At the MACE-MPA-0 (machine-learned potential) level, Ba4As2O (space group I4mm) shows an E_f of -1.53 eV atom⁻¹.

According to LDA, Ni15Sn4Sb (space group P4/mmm) (remark: doubtful: it includes the strain energy of another functional's geometry) has an E_f of -0.23 eV atom⁻¹.

At the PET-MAD-S 1.6+D3(BJ) (machine-learned potential) level, Na4H4ClF7 (space group Cm) shows an E_f of -2.27 eV atom⁻¹.

At the PBEsol level, Sc2SbBi (space group Pbcm) shows an E_f of -0.86 eV atom⁻¹.

According to PET-OMAD-S (machine-learned potential), AuBa3 (space group R-3m) has an E_f of -0.30 eV atom⁻¹.

According to r2SCAN+D3(BJ)-ATM+SOC, a sheet of HfZrS2Te2 (space group Cm) (1 layer) has an E_f of -1.38 eV atom⁻¹.

According to optB88-vdW, Bi2Ni2HfMg (space group I-42d) (remark: doubtful: it includes the strain energy of another functional's geometry) has an E_f of -0.25 eV atom⁻¹.

According to LDA, HfSn4Se10 (space group P-3m1) has an E_f of -0.53 eV atom⁻¹.

According to PET-OMat-S (machine-learned potential), NiPrGe2 (space group Cmcm) has an E_f of -0.75 eV atom⁻¹.

At the LDA level, Ag4Ge2S4TeSe (space group Cm) (remark: doubtful: it includes the strain energy of another functional's geometry) shows an E_f of -0.17 eV atom⁻¹.

At the r2SCAN+rVV10 level, Pt3B2 (space group R-3c) (remark: doubtful: it includes the strain energy of another functional's geometry) shows an E_f of -0.24 eV atom⁻¹.

At the PBEsol level, Sn2Zr5HfGe (space group Amm2) shows an E_f of -0.65 eV atom⁻¹.

At the PBEsol level, Ta5Nb3N8 (space group Amm2) shows an E_f of -1.28 eV atom⁻¹.

At the HSE06 level, ordered Mo0.875W0.125N (space group C2/m) (remark: doubtful: it includes the strain energy of another functional's geometry) shows an E_f of -0.34 eV atom⁻¹.

According to BLYP, VMo4GeSi2 (space group I4/mcm) (remark: doubtful: it includes the strain energy of another functional's geometry) has an E_f of -0.11 eV atom⁻¹.

At the MACE-MPA-0 (machine-learned potential) level, ordered Zr0.75Ti0.25Se3 (space group Cm) (remark: doubtful: it includes the strain energy of another functional's geometry) shows an E_f of -0.98 eV atom⁻¹.

At the HSE06 level, Ni4Nb (space group Imma) (remark: doubtful: it includes the strain energy of another functional's geometry) shows an E_f of -0.09 eV atom⁻¹.

According to LDA, Sn2Ni (space group Pnma) (remark: doubtful: it includes the strain energy of another functional's geometry) has an E_f of -0.20 eV atom⁻¹.

At the N12 level, a freestanding sheet of CdPbBr2I2 (space group C2/m) (1 layer) (remark: doubtful: it includes the strain energy of another functional's geometry) shows an E_f of -0.74 eV atom⁻¹.

At the optB88-vdW level, AuKBr3 (space group C2/m) (remark: doubtful: it includes the strain energy of another functional's geometry) shows an E_f of -1.09 eV atom⁻¹.

At the LDA level, Al2NiSr (space group R-3m) (remark: doubtful: it includes the strain energy of another functional's geometry) shows an E_f of -0.35 eV atom⁻¹.

At the HSE06 level, Ba4Pd4Li3AgZn4 (space group R3m) shows an E_f of -0.46 eV atom⁻¹.

At the PBEsol level, CsHS2O7 (space group P-1) shows an E_f of -1.53 eV atom⁻¹.

According to r²SCAN, BiCuSr (space group R3m) has an E_f of -0.57 eV atom⁻¹.

At the mBEEF level, CuAuCaGe2 (space group I-4m2) (remark: doubtful: it includes the strain energy of another functional's geometry) shows an E_f of -0.50 eV atom⁻¹.

At the r2SCAN+D3(BJ)-ATM level, Li3KCs2Se3O12 (space group Imm2) shows an E_f of -1.55 eV atom⁻¹.

According to LDA, RuTaO4 (space group I4_1md) (remark: doubtful: it includes the strain energy of another functional's geometry) has an E_f of -2.44 eV atom⁻¹.

At the rev-vdW-DF2 level, YLiPo2 (space group R-3m) (remark: doubtful: it includes the strain energy of another functional's geometry) shows an E_f of -1.11 eV atom⁻¹.

At the LDA level, Ga2Fe3Ge4 (space group Cmcm) (remark: doubtful: it includes the strain energy of another functional's geometry) shows an E_f of -0.16 eV atom⁻¹.

At the r²SCAN level, Sr2NiCuP2 (space group P-6m2) shows an E_f of -0.95 eV atom⁻¹.

At the SevenNet-0 (machine-learned potential) level, AuBaO2 (space group R-3m) (remark: doubtful: it relaxed to a cell whose proportions differ from the given one's by over 8%) shows an E_f of -1.44 eV atom⁻¹.

According to LAK, ordered RuGe0.5Si0.5 (space group P2_1) (remark: doubtful: it includes the strain energy of another functional's geometry) has an E_f of -0.43 eV atom⁻¹.